DFT results

optB88-vdW gives the (100) surface of PdZrAs2 (P4/nmm) (5.8 Å film) a work function of 4.72 eV.